| crystal | symmetry | method | result |
|---|---|---|---|
| Ga2SeS2 | Imm2, no. 44 | r2SCAN meta-GGA | maximum phonon frequency at Γ (simulation cell) 347.4 cm⁻¹ |
| LiGeAs | R3m, no. 160 | HSE06 hybrid DFT | maximum phonon frequency at Γ (simulation cell) 285.6 cm⁻¹ |
| SbS2 | C2/m, no. 12 | rev-vdW-DF2 | maximum phonon frequency at Γ (simulation cell) 446.6 cm⁻¹ |
| ordered Si0.625Ge0.375 | Cm, no. 8 | GFN1-xTB (tight binding) | maximum phonon frequency at Γ (simulation cell) 436.0 cm⁻¹; ΔE_mix vs. P63/mmc Si and P63/mmc Ge -65.73 meV per atom |
| Ga2SiS | I-42d | HSE06 hybrid DFT | maximum phonon frequency at Γ (simulation cell) 413.7 cm⁻¹ |
| Pb4S3Te | Cmmm | HSE06 hybrid DFT | maximum phonon frequency at Γ (simulation cell) 204.7 cm⁻¹ |
| BaLaCuS2Te | Cmcm, no. 63 | r2SCAN meta-GGA | maximum phonon frequency at Γ (simulation cell) 264.7 cm⁻¹ |
| BaSr2As2 | P-3m1, no. 164 | WC | maximum phonon frequency at Γ (simulation cell) 159.9 cm⁻¹ |
| Tl2PbBr2I2 | C2/m, no. 12 | HSE06 hybrid DFT | maximum phonon frequency at Γ (simulation cell) 114.7 cm⁻¹ |
| ordered Si0.5Ge0.5O2 | P1, no. 1 | DFT (PBEsol) | maximum phonon frequency at Γ (simulation cell) 1093 cm⁻¹; mixing enthalpy with respect to C2 GeO2 and C2 SiO2 12.53 meV per atom |
| Zn2CdO3 | Cmc21 | DFT (PBEsol) | maximum phonon frequency at Γ (simulation cell) 522.1 cm⁻¹; mixing enthalpy with respect to P63mc ZnO and P63mc CdO -0.404 meV per atom |
| NaSr2AcTeSe3 | Pm | HSE06 hybrid DFT | maximum phonon frequency at Γ (simulation cell) 167.3 cm⁻¹; mixing enthalpy with respect to P2/m NaSr2AcTe4 and P2/m NaSr2AcSe4 3.713 meV per atom |
| Sr2TeBrCl | P3m1, no. 156 | PET-OMat-S+D3(BJ) (machine-learned potential) | maximum phonon frequency at Γ (simulation cell) 176.3 cm⁻¹; mixing enthalpy with respect to P-3m1 Sr2TeBr2 and P-3m1 Sr2TeCl2 5.146 meV per atom |
| Pb2SeS | P4mm | rVV10 | maximum phonon frequency at Γ (simulation cell) 196.3 cm⁻¹ |
| argentous oxide | P4_2/mnm, no. 136 | r2SCAN meta-GGA | maximum phonon frequency at Γ (simulation cell) 417.9 cm⁻¹ |
| Cs2BiSbN2 | Cm, no. 8 | PET-OMAD-S (machine-learned potential) | maximum phonon frequency at Γ (simulation cell) 2074 cm⁻¹; mixing enthalpy with respect to C2/m CsBiN and C2/m CsSbN -0.764 meV per atom |